Relaxed structures from a DFT study of these cases:
- a Si dangling bond (backed by three C) with added S near the interface of nitrided SiO2 on the polar faces of 4H-SiC
- a Si dangling bond (backed by three C) near the interface of nitrided SiO2 on the polar faces of 4H-SiC

They can include metastable forms and reference structures, such as a clean host or a free molecule. Learned potentials proposed many of the starting structures, and made any amorphous part.

A periodic cell (C83H2N13O62SSi122, charge +3), relaxed in r2SCAN:
283
Lattice="11.0972 0 0 -0.4268 11.089 0 -0.4669 -0.38 26.8402" pbc="T T T"
C 7.984 0.709 0.543
C 2.023 2.063 0.708
C 6.329 6.515 0.737
C 3.274 7.27 0.652
C 0.223 7.934 0.652
C 10.126 2.945 0.787
N 5.005 1.385 0.923
C 1.213 5.054 0.856
N 8.383 8.794 0.888
N 5.407 9.58 0.863
N 2.455 10.264 0.94
N 10.545 10.978 0.897
N 7.092 3.615 0.968
N 4.188 4.285 0.971
N 9.245 5.832 1.005
Si 7.108 10.026 1.236
Si 1.577 0.341 1.347
Si 9.723 1.148 1.291
Si 6.682 1.908 1.338
Si 3.752 2.589 1.347
Si 5.031 7.881 1.27
Si 2 8.586 1.323
Si 10.05 9.308 1.28
Si 0.76 3.329 1.411
Si 8.774 4.137 1.415
Si 5.835 4.774 1.426
Si 2.939 5.5 1.418
Si 8.054 7.088 1.394
Si 4.144 10.776 1.351
Si -0.158 6.24 1.452
C 1.584 0.383 3.245
C 9.69 1.138 3.204
C 6.713 1.864 3.236
C 4.991 7.777 3.183
C 2.003 8.497 3.212
C 10.137 9.239 3.2
C 7.133 10.034 3.176
C 4.147 10.742 3.245
C 3.715 2.597 3.254
C 0.749 3.339 3.285
C 8.833 4.093 3.289
C 5.856 4.833 3.296
C 2.883 5.567 3.289
C -0.117 6.292 3.307
C 7.976 7.061 3.273
Si 8.838 10.501 3.832
Si 6.28 0.153 3.871
Si 3.29 0.881 3.887
Si 0.301 1.615 3.876
Si 8.407 2.362 3.878
Si 5.426 3.096 3.892
Si 2.454 3.833 3.907
Si 10.548 4.564 3.911
Si 7.556 5.331 3.911
Si 4.583 6.067 3.896
Si 1.593 6.789 3.898
Si 9.693 7.542 3.896
Si 6.703 8.31 3.852
Si 3.716 9.024 3.862
Si 0.725 9.755 3.867
C 8.845 10.483 5.742
C 6.283 0.145 5.775
C 3.298 0.881 5.785
C 0.309 1.612 5.77
C 8.419 2.355 5.773
C 5.438 3.1 5.784
C 2.455 3.842 5.795
C 10.555 4.573 5.793
C 7.562 5.328 5.795
C 4.587 6.071 5.788
C 1.596 6.797 5.792
C 9.693 7.541 5.784
C 6.699 8.288 5.763
C 3.718 9.011 5.769
C 0.738 9.738 5.768
Si 1.593 0.378 6.394
Si 9.701 1.115 6.383
Si 6.715 1.866 6.409
Si 3.737 2.607 6.41
Si 0.747 3.34 6.402
Si 8.842 4.085 6.397
Si 5.861 4.827 6.415
Si 2.887 5.569 6.413
Si -0.117 6.304 6.402
Si 7.986 7.048 6.407
Si 5.003 7.787 6.41
Si 2.02 8.514 6.422
Si 10.127 9.259 6.402
Si 7.137 10.004 6.394
Si 4.151 10.737 6.408
C 1.593 0.374 8.277
C 9.7 1.113 8.262
C 6.712 1.876 8.3
C 3.741 2.616 8.291
C 0.745 3.347 8.284
C 8.833 4.095 8.271
C 5.854 4.832 8.311
C 2.889 5.577 8.302
C -0.123 6.317 8.278
C 7.989 7.051 8.305
C 5.003 7.789 8.312
C 2.019 8.519 8.328
C 10.131 9.268 8.295
C 7.138 10.007 8.292
C 4.147 10.739 8.31
Si -0.107 -0.098 8.932
Si 7.998 0.646 8.922
Si 5.007 1.378 8.943
Si 2.045 2.089 8.893
Si 10.105 2.845 8.862
Si 7.141 3.601 8.939
Si 1.176 5.104 8.893
Si 9.285 5.804 8.921
Si 6.285 6.55 8.932
Si 8.427 8.779 8.924
Si 5.433 9.511 8.929
Si 4.155 4.335 8.957
Si 3.304 7.291 8.962
Si 0.302 8.027 8.951
Si 2.439 10.246 8.961
C 10.096 2.848 10.709
C -0.101 -0.087 10.836
C 8.001 0.66 10.814
C 4.999 1.379 10.838
C 2.054 2.079 10.755
C 7.141 3.614 10.836
C 1.179 5.124 10.753
C 9.291 5.801 10.817
C 8.428 8.789 10.814
C 5.432 9.514 10.849
C 4.152 4.342 10.866
C 6.292 6.553 10.855
C 3.305 7.291 10.918
C 0.291 8.025 10.857
C 2.43 10.243 10.87
Si 0.735 3.352 11.161
Si 9.72 1.163 11.439
Si 8.872 4.071 11.444
Si 8.028 7.049 11.404
Si 5.03 7.789 11.396
Si 7.153 10.035 11.421
Si 1.591 0.411 11.519
Si 6.704 1.889 11.454
Si 3.708 2.614 11.485
Si 5.86 4.824 11.509
Si 2.847 5.543 11.519
Si -0.112 6.286 11.498
Si 1.978 8.523 11.513
Si 10.128 9.292 11.475
Si 4.136 10.751 11.479
C 0.736 3.336 12.883
C 9.734 1.185 13.333
C 6.691 1.885 13.319
C 8.037 7.038 13.258
C 7.137 10.046 13.298
C 3.692 2.625 13.39
C 8.903 4.052 13.355
C 5.894 4.838 13.425
C 2.802 5.508 13.435
C -0.124 6.258 13.449
C 1.939 8.505 13.383
C 10.103 9.317 13.376
C 4.141 10.727 13.358
C 1.591 0.427 13.503
C 4.925 7.726 13.785
Si 6.854 8.309 13.818
Si 0.358 1.853 13.916
Si 8.41 2.363 13.947
Si 2.201 3.742 13.916
Si -0.376 4.39 13.924
Si 7.656 5.322 13.94
Si 8.827 10.578 13.948
Si 6.256 0.165 13.969
Si 3.329 0.906 14.035
Si 5.429 3.116 14.038
Si 9.694 7.586 13.97
Si 3.596 9.064 14.005
Si 4.496 5.885 14.143
Si 1.558 6.757 14.113
Si 0.68 9.768 14.1
C 0.728 3.307 15.211
O 7.963 5.416 15.537
S 5.838 8.035 15.549
O 3.64 0.978 15.647
O 8.405 2.18 15.579
O 3.279 9.169 15.591
O 8.551 10.728 15.574
N 6.313 0.398 15.7
O 4.372 5.513 15.737
N 9.42 7.778 15.664
N 5.406 3.065 15.791
N 0.607 9.47 15.838
N 1.613 6.86 15.872
Si 7.93 0.748 16.223
Si 5.063 1.434 16.335
H 0.71 3.278 16.299
Si 8.976 6.296 16.441
Si 2.006 8.521 16.357
O 10.373 5.455 16.66
Si 10.363 8.791 16.723
Si 4.984 4.426 16.797
Si 0.6 6.28 17.189
O 6.097 5.179 17.705
O -0.015 7.704 17.709
O 7.914 0.844 17.796
O 8.229 6.722 17.77
O 4.903 1.459 17.944
O 3.91 3.86 17.886
O 2.522 8.477 17.857
O 9.623 9.652 17.869
O 1.151 5.672 18.599
Si 6.874 6.32 18.551
O 5.994 7.673 18.697
O 0.319 0.54 18.78
Si 3.991 2.522 18.809
O 2.503 1.946 19.009
Si 9.984 10.437 19.243
Si 7.619 0.387 19.318
Si 2.468 8.841 19.422
O 6.047 10.319 19.36
O 2.119 10.41 19.518
Si 1.705 0.701 19.612
O 9.02 -0.179 19.849
Si 5.551 8.813 19.769
O 7.429 5.772 19.953
Si 0.678 6.355 20.04
O 3.963 8.707 19.995
O 10.139 6.196 20.122
O 1.424 7.811 20.124
O 7.386 1.747 20.152
O 4.634 2.764 20.255
O -0.404 9.755 20.569
Si 8.806 5.504 20.771
O 8.934 3.882 20.9
O 1.311 0.859 21.188
O 6.221 8.408 21.175
Si 7.922 2.698 21.366
O 1.198 5.605 21.386
Si 5.141 2.591 21.774
Si 0.168 10.629 21.84
O 6.554 3.365 21.95
O 5.436 1.045 22.178
O 8.579 6.151 22.228
O 7.54 10.423 22.172
O 8.667 1.812 22.507
Si 6.577 9.188 22.529
O 10.492 -0.049 22.812
O 3.995 3.104 22.779
O 1.256 9.885 22.792
Si 8.948 0.297 23.005
Si 1.309 5.755 22.982
O 5.275 9.777 23.283
O 2.368 6.899 23.424
Si 7.734 6.62 23.497
O 7.326 8.167 23.491
Si 5.259 0.213 23.55
O 1.836 4.361 23.575
O 6.407 5.703 23.676
O -0.076 6.13 23.727
O 3.699 0.211 23.893
Si 3.193 3.648 24.052
Si 2.012 10.344 24.152
O 8.602 -0.001 24.582
O 4.584 7.309 24.738
O 6.112 0.855 24.8
O 4.201 4.675 24.807
Si 5.299 5.851 24.822
O 8.648 6.544 24.82
Si 2.989 7.525 24.76
O 2.533 9.039 24.944
O 1.485 0.115 25.134
O 2.656 2.524 25.09
Si 10.135 6.042 25.065
O -0.058 2.157 25.2
O 8.255 2.372 25.347
Si 7.584 0.868 25.495
O 9.988 4.473 25.467
Si 1.418 1.644 25.661
Si 9.727 2.908 25.797
O 2.519 6.689 26.118
O -0.266 7.162 26.108
O 6.139 5.871 26.213
H 0.793 4.673 26.605

A periodic cell (C83H2N13O62SSi122, charge +1), relaxed in r2SCAN:
283
Lattice="11.0972 0 0 -0.4268 11.089 0 -0.4669 -0.38 26.8402" pbc="T T T"
C 8.002 0.718 0.544
C 0.227 7.953 0.646
C 2.046 2.07 0.704
C 6.354 6.522 0.726
C 3.306 7.29 0.654
C 10.151 2.951 0.79
N 5.025 1.393 0.917
C 1.237 5.066 0.856
N 8.392 8.798 0.87
N 5.424 9.579 0.852
N 2.469 10.264 0.928
N 10.562 10.983 0.888
N 7.115 3.62 0.965
N 4.214 4.296 0.962
N 9.269 5.831 0.988
Si 7.122 10.022 1.238
Si 1.596 0.338 1.347
Si 9.748 1.149 1.299
Si 6.7 1.918 1.344
Si 3.776 2.602 1.349
Si 5.044 7.862 1.25
Si 2.013 8.559 1.292
Si 10.065 9.298 1.269
Si 4.158 10.772 1.344
Si 0.784 3.343 1.416
Si 8.798 4.147 1.417
Si 5.861 4.789 1.422
Si 2.964 5.525 1.41
Si -0.139 6.259 1.44
Si 8.066 7.085 1.376
C 1.596 0.395 3.24
C 9.704 1.151 3.208
C 6.729 1.875 3.238
C 5.012 7.785 3.177
C 2.011 8.508 3.203
C 10.145 9.252 3.194
C 7.15 10.044 3.172
C 4.161 10.75 3.235
C 3.73 2.607 3.251
C 0.765 3.348 3.288
C 8.853 4.103 3.291
C 5.875 4.842 3.295
C 2.901 5.577 3.283
C -0.101 6.301 3.299
C 7.998 7.069 3.26
Si 6.719 8.312 3.835
Si 3.729 9.02 3.834
Si 8.859 10.505 3.829
Si 6.297 0.157 3.859
Si 3.305 0.886 3.876
Si 0.319 1.622 3.877
Si 8.428 2.37 3.879
Si 5.442 3.105 3.889
Si 2.471 3.844 3.904
Si 10.567 4.577 3.912
Si 7.578 5.341 3.908
Si 4.6 6.077 3.889
Si 1.609 6.8 3.886
Si 9.711 7.551 3.885
Si 0.743 9.755 3.851
C 3.731 9.022 5.746
C 8.859 10.508 5.747
C 6.298 0.159 5.763
C 3.308 0.893 5.776
C 0.32 1.631 5.779
C 8.434 2.374 5.78
C 5.444 3.11 5.786
C 2.461 3.851 5.797
C 10.57 4.587 5.802
C 7.582 5.338 5.798
C 4.594 6.078 5.785
C 1.605 6.809 5.784
C 9.712 7.554 5.783
C 6.717 8.301 5.75
C 0.749 9.762 5.759
Si 1.603 0.399 6.39
Si 9.712 1.142 6.393
Si 6.727 1.881 6.397
Si 3.737 2.616 6.406
Si 0.752 3.356 6.412
Si 8.859 4.1 6.409
Si 5.872 4.841 6.402
Si 2.885 5.58 6.405
Si -0.104 6.32 6.405
Si 8.001 7.069 6.395
Si 5.014 7.803 6.385
Si 2.029 8.534 6.388
Si 10.139 9.282 6.384
Si 7.15 10.021 6.378
Si 4.164 10.748 6.378
C 1.606 0.407 8.29
C 9.716 1.153 8.294
C 6.731 1.892 8.293
C 3.735 2.621 8.304
C 0.751 3.363 8.314
C 8.861 4.108 8.304
C 5.871 4.842 8.295
C 2.879 5.577 8.301
C -0.106 6.323 8.303
C 8.001 7.07 8.293
C 5.011 7.801 8.28
C 2.027 8.538 8.286
C 10.139 9.29 8.281
C 7.151 10.026 8.278
C 4.166 10.751 8.276
Si -0.099 -0.077 8.915
Si 8.01 0.66 8.915
Si 5.025 1.387 8.905
Si 2.028 2.127 8.932
Si 10.138 2.88 8.931
Si 7.158 3.621 8.928
Si 4.166 4.351 8.921
Si 1.172 5.093 8.935
Si 9.282 5.835 8.928
Si 6.289 6.572 8.91
Si 3.304 7.302 8.915
Si 0.313 8.055 8.914
Si 8.432 8.801 8.906
Si 5.444 9.52 8.906
Si 2.459 10.261 8.908
C -0.092 -0.063 10.821
C 8.018 0.672 10.82
C 5.035 1.387 10.795
C 10.142 2.894 10.849
C 7.17 3.637 10.836
C 4.17 4.351 10.822
C 9.279 5.847 10.838
C 6.284 6.574 10.806
C 3.291 7.29 10.818
C 0.3 8.064 10.814
C 8.43 8.816 10.8
C 5.44 9.51 10.808
C 2.463 10.252 10.808
C 2.029 2.127 10.858
C 1.163 5.097 10.857
Si 9.728 1.166 11.444
Si 6.736 1.911 11.427
Si 3.766 2.616 11.411
Si 7.985 7.096 11.406
Si 4.992 7.779 11.44
Si 2.008 8.526 11.424
Si 10.13 9.316 11.436
Si 7.141 10.034 11.419
Si 4.174 10.751 11.414
Si 1.622 0.376 11.453
Si 0.747 3.373 11.455
Si 8.874 4.132 11.491
Si 5.876 4.857 11.45
Si 2.883 5.565 11.456
Si -0.121 6.352 11.468
C 6.745 1.93 13.298
C 3.787 2.597 13.282
C 7.963 7.124 13.271
C 1.999 8.505 13.296
C 10.111 9.366 13.34
C 7.123 10.055 13.306
C 4.174 10.743 13.299
C 1.648 0.345 13.39
C 9.743 1.195 13.365
C 0.659 3.483 13.402
C 5.884 4.868 13.359
C 2.87 5.53 13.388
C -0.14 6.421 13.378
C 4.955 7.757 13.351
C 8.878 4.164 13.457
Si 6.282 0.206 13.914
Si 0.4 1.609 13.876
Si 2.492 3.758 13.861
Si 7.581 5.417 13.929
Si 9.633 7.673 13.918
Si 6.648 8.336 13.906
Si 3.693 9.027 13.873
Si 3.367 0.889 13.954
Si 8.44 2.422 13.979
Si 5.479 3.152 13.972
Si 1.606 6.781 13.994
Si 0.727 9.695 14.024
Si 8.805 10.568 13.951
Si 10.544 4.787 14.121
Si 4.571 6.006 14.052
C 1.258 2.853 14.925
O 7.735 5.646 15.542
O 3.463 9.027 15.489
N 6.31 0.447 15.647
O 3.642 0.969 15.572
O 8.412 2.207 15.611
N 9.354 7.895 15.604
O 8.579 10.771 15.581
N 5.368 3.106 15.725
H 0.737 3.326 15.747
O 4.507 5.64 15.674
N 1.755 6.775 15.738
O -0.266 5.04 15.791
N 0.719 9.322 15.759
S 6.356 8.37 16.017
Si 7.92 0.752 16.206
Si 2.164 8.401 16.226
Si 5.051 1.462 16.259
Si 7.99 7.098 16.259
Si 4.97 4.472 16.734
Si -0.614 8.639 16.66
Si 0.628 6.012 16.841
O -0.123 7.311 17.448
O 6.057 5.132 17.739
O 7.87 0.781 17.782
O 3.858 3.864 17.797
O 8.094 6.824 17.833
O 2.586 8.354 17.751
O 4.87 1.472 17.865
O 9.964 9.514 17.896
O 1.029 5.425 18.357
Si 6.777 6.279 18.627
Si 3.926 2.51 18.715
O 0.112 0.633 18.929
O 2.438 1.896 18.878
O 5.772 7.524 18.87
O 1.882 10.329 19.235
Si 7.552 0.21 19.259
Si 2.34 8.778 19.277
O 5.885 10.244 19.287
Si 9.974 10.344 19.275
Si 1.623 0.683 19.537
O 8.448 10.504 19.685
Si 0.607 6.196 19.811
O 1.261 7.704 19.842
Si 5.368 8.779 19.814
O 7.386 5.673 19.971
O 10.084 6.02 19.979
O 3.766 8.748 20.026
O 7.427 1.538 20.159
O 4.55 2.672 20.186
O -0.419 9.761 20.646
Si 8.789 5.363 20.718
O 8.909 3.739 20.807
O 1.453 0.798 21.155
O 1.171 5.606 21.243
O 6.052 8.478 21.23
Si 7.892 2.58 21.318
Si 5.095 2.507 21.701
O 6.512 3.286 21.812
Si 0.215 10.653 21.869
O 5.426 0.976 22.152
O 8.615 5.992 22.189
O 7.655 10.34 22.17
O 8.606 1.772 22.525
Si 6.615 9.169 22.556
O 3.979 3.032 22.721
O 10.547 0.07 22.813
O 1.272 9.883 22.821
Si 1.296 5.747 22.862
Si 8.975 0.279 23.029
O 1.847 4.338 23.412
Si 7.765 6.505 23.449
O 2.348 6.881 23.357
O 7.381 8.057 23.385
O 5.415 9.806 23.422
Si 5.303 0.222 23.587
O 6.427 5.615 23.645
O -0.071 6.094 23.657
O 3.743 0.176 23.918
Si 3.174 3.63 23.974
Si 2.05 10.316 24.183
O 8.6 -0.018 24.591
O 4.592 7.264 24.595
O 4.194 4.642 24.718
Si 2.993 7.459 24.721
O 6.14 0.943 24.793
Si 5.303 5.814 24.781
O 8.671 6.466 24.768
O 2.564 8.988 24.92
O 2.624 2.531 25.027
Si 10.179 6.03 25.039
O 1.526 0.098 25.15
O -0.054 2.11 25.197
O 8.296 2.375 25.338
O 10.06 4.453 25.442
Si 7.606 0.887 25.515
Si 1.431 1.633 25.667
Si 9.763 2.906 25.807
O 2.568 6.647 26.079
O -0.262 7.14 26.072
O 6.114 5.849 26.176
H 0.818 4.686 26.607

A periodic cell (C83H2N13O62SSi122, charge +1), relaxed in HSE06:
283
Lattice="11.0972 0 0 -0.4268 11.089 0 -0.4669 -0.38 26.8402" pbc="T T T"
C 7.99 0.701 0.563
C 2.033 2.061 0.731
C 3.292 7.292 0.704
C 0.21 7.946 0.695
C 10.132 2.939 0.818
C 6.338 6.519 0.768
N 5.009 1.379 0.948
C 1.217 5.06 0.884
N 8.377 8.789 0.91
N 5.408 9.568 0.892
N 10.547 10.971 0.919
N 7.098 3.61 0.993
N 4.197 4.286 0.996
N 9.252 5.826 1.03
N 2.454 10.251 0.963
Si 9.733 1.134 1.325
Si 5.029 7.856 1.304
Si 1.995 8.551 1.346
Si 10.049 9.288 1.31
Si 7.106 10.009 1.273
Si 1.58 0.325 1.376
Si 6.684 1.904 1.368
Si 3.763 2.591 1.381
Si 0.768 3.333 1.44
Si 8.779 4.138 1.448
Si 2.949 5.518 1.441
Si 8.049 7.079 1.418
Si 4.142 10.76 1.382
Si 5.845 4.779 1.454
Si -0.157 6.251 1.484
C 9.687 1.135 3.228
C 4.995 7.777 3.216
C 1.995 8.499 3.242
C 10.129 9.24 3.223
C 7.131 10.032 3.2
C 1.581 0.381 3.265
C 6.713 1.859 3.257
C 3.715 2.594 3.275
C 0.749 3.336 3.307
C 8.834 4.09 3.314
C 5.858 4.831 3.318
C 2.885 5.568 3.309
C -0.117 6.29 3.334
C 7.98 7.06 3.293
C 4.144 10.736 3.267
Si 6.279 0.143 3.886
Si 3.289 0.873 3.901
Si 0.303 1.607 3.892
Si 8.41 2.355 3.896
Si 5.429 3.092 3.906
Si 2.457 3.833 3.921
Si 10.551 4.563 3.929
Si 7.559 5.332 3.929
Si 4.586 6.067 3.914
Si 1.594 6.79 3.916
Si 9.691 7.541 3.912
Si 6.701 8.301 3.868
Si 3.711 9.009 3.873
Si 0.725 9.74 3.881
Si 8.841 10.488 3.852
C 6.278 0.142 5.788
C 3.293 0.878 5.795
C 0.304 1.612 5.785
C 8.415 2.354 5.789
C 5.434 3.098 5.795
C 2.451 3.84 5.806
C 10.552 4.573 5.809
C 7.559 5.328 5.809
C 4.582 6.068 5.802
C 1.591 6.795 5.807
C 9.689 7.541 5.799
C 6.696 8.287 5.777
C 3.712 9.008 5.782
C 0.73 9.739 5.78
C 8.839 10.483 5.759
Si 1.584 0.374 6.396
Si 9.693 1.113 6.388
Si 6.708 1.864 6.411
Si 3.73 2.605 6.409
Si 0.74 3.341 6.406
Si 8.835 4.088 6.4
Si 5.853 4.828 6.418
Si 2.879 5.569 6.416
Si -0.125 6.309 6.406
Si 7.979 7.054 6.413
Si 4.996 7.789 6.416
Si 2.011 8.517 6.423
Si 10.12 9.262 6.406
Si 7.13 10.003 6.401
Si 4.143 10.734 6.41
C 1.587 0.37 8.28
C 9.694 1.11 8.269
C 6.707 1.87 8.303
C 3.735 2.61 8.291
C 0.742 3.346 8.292
C 8.829 4.094 8.274
C 5.848 4.828 8.311
C 2.881 5.572 8.302
C -0.129 6.316 8.286
C 7.981 7.049 8.311
C 4.994 7.785 8.312
C 2.01 8.517 8.328
C 10.122 9.265 8.305
C 7.128 10.002 8.299
C 4.141 10.733 8.312
Si 10.098 2.845 8.849
Si -0.114 -0.1 8.923
Si 7.989 0.64 8.915
Si 4.999 1.373 8.93
Si 2.038 2.084 8.88
Si 7.132 3.6 8.923
Si 4.145 4.332 8.943
Si 1.167 5.106 8.886
Si 9.273 5.809 8.914
Si 6.269 6.553 8.934
Si 0.295 8.028 8.943
Si 8.413 8.779 8.922
Si 5.422 9.502 8.937
Si 2.432 10.242 8.949
Si 3.294 7.288 8.958
C 2.046 2.074 10.745
C 10.093 2.847 10.698
C -0.109 -0.092 10.835
C 7.992 0.651 10.812
C 4.993 1.374 10.829
C 7.139 3.608 10.821
C 1.169 5.125 10.756
C 9.278 5.805 10.818
C 6.27 6.551 10.838
C 8.411 8.784 10.819
C 5.417 9.495 10.845
C 4.144 4.335 10.855
C 3.289 7.283 10.882
C 0.281 8.026 10.861
C 2.425 10.237 10.865
Si 0.736 3.345 11.131
Si 9.713 1.16 11.408
Si 6.701 1.884 11.423
Si 8.871 4.067 11.412
Si 7.992 7.044 11.387
Si 7.124 10.023 11.419
Si 1.59 0.402 11.491
Si 3.704 2.605 11.454
Si 5.86 4.825 11.466
Si 2.85 5.55 11.491
Si -0.123 6.289 11.476
Si 4.997 7.769 11.498
Si 1.987 8.507 11.483
Si 10.111 9.285 11.451
Si 4.141 10.737 11.453
C 0.74 3.347 12.857
C 9.735 1.197 13.301
C 6.686 1.896 13.295
C 8.911 4.054 13.325
C 7.996 7.036 13.258
C 7.122 10.041 13.306
C 4.14 10.724 13.346
C 3.684 2.617 13.367
C 5.897 4.833 13.385
C 2.83 5.515 13.435
C 1.965 8.496 13.377
C 10.085 9.309 13.379
C 1.585 0.419 13.489
C -0.139 6.267 13.479
C 4.995 7.747 13.482
Si 6.26 0.179 13.928
Si 0.362 1.852 13.874
Si 8.408 2.371 13.902
Si 2.213 3.742 13.879
Si -0.372 4.379 13.895
Si 7.654 5.3 13.89
Si 9.639 7.576 13.894
Si 6.761 8.291 13.879
Si 3.677 9.013 13.944
Si 8.814 10.602 13.91
Si 3.334 0.895 14.002
Si 5.417 3.126 13.985
Si 0.689 9.748 14.041
Si 4.561 5.962 14.078
Si 1.577 6.746 14.082
C 0.735 3.293 15.17
O 8.389 2.226 15.544
O 7.956 5.343 15.512
O 8.641 10.829 15.549
O 3.655 0.964 15.622
O 3.426 9.009 15.566
N 6.328 0.414 15.673
N 5.38 3.097 15.746
O 4.558 5.663 15.713
N 9.159 7.819 15.729
N 0.618 9.387 15.781
N 1.648 6.82 15.861
S 7.4 8.298 15.968
Si 7.948 0.786 16.177
Si 5.071 1.46 16.287
H 0.718 3.254 16.258
Si 2.072 8.472 16.274
O 10.422 5.451 16.52
Si 8.959 6.15 16.458
Si 5.01 4.471 16.745
Si 10.387 8.825 16.728
Si 0.618 6.264 17.144
O -0.107 7.639 17.636
O 6.117 5.132 17.741
O 7.936 0.865 17.756
O 3.913 3.904 17.834
O 2.428 8.52 17.812
O 4.921 1.507 17.901
O 8.358 6.439 17.885
O 9.697 9.69 17.879
O 1.107 5.677 18.585
Si 6.91 6.243 18.596
O 6.1 7.641 18.695
O 0.354 0.582 18.791
Si 4.01 2.566 18.762
O 2.534 1.959 18.974
Si 7.628 0.389 19.264
O 6.08 10.297 19.29
Si 10.018 10.489 19.258
Si 2.465 8.849 19.377
O 2.146 10.421 19.527
Si 1.749 0.725 19.611
Si 5.584 8.797 19.717
O 9.03 -0.159 19.809
O 3.985 8.67 19.861
O 7.398 5.753 20.041
Si 0.66 6.362 20.042
O 7.373 1.728 20.12
O 1.409 7.824 20.07
O 4.63 2.783 20.224
O 10.127 6.183 20.15
O -0.383 9.817 20.586
Si 8.805 5.467 20.806
O 8.935 3.841 20.868
O 1.36 0.898 21.183
O 6.188 8.442 21.156
Si 7.903 2.675 21.341
O 1.193 5.656 21.396
Si 5.126 2.601 21.752
O 6.545 3.368 21.902
Si 0.199 10.69 21.858
O 5.439 1.063 22.172
O 7.623 10.368 22.155
O 8.599 6.068 22.275
O 8.62 1.789 22.488
Si 6.605 9.18 22.516
O 10.517 0.036 22.806
O 3.984 3.11 22.752
O 1.272 9.933 22.801
Si 8.955 0.295 23.012
Si 1.293 5.771 23.008
O 5.336 9.812 23.277
O 7.332 8.117 23.437
O 1.839 4.359 23.53
Si 7.738 6.573 23.525
O 2.337 6.913 23.455
Si 5.291 0.234 23.557
O 6.412 5.668 23.704
O -0.091 6.108 23.757
O 3.732 0.213 23.887
Si 3.186 3.653 24.038
Si 2.041 10.36 24.171
O 8.593 -0.013 24.573
O 4.587 7.303 24.666
O 6.139 0.873 24.798
O 4.195 4.671 24.781
Si 5.29 5.851 24.84
O 8.647 6.54 24.838
Si 2.995 7.518 24.793
O 2.566 9.049 24.927
O 1.515 0.133 25.139
O 2.647 2.533 25.071
Si 10.133 6.044 25.119
O -0.046 2.161 25.23
O 8.287 2.348 25.36
Si 7.601 0.858 25.527
O 9.98 4.465 25.486
Si 1.43 1.653 25.694
Si 9.741 2.906 25.84
O 2.556 6.713 26.139
O -0.281 7.134 26.145
O 6.098 5.875 26.23
H 0.79 4.685 26.635
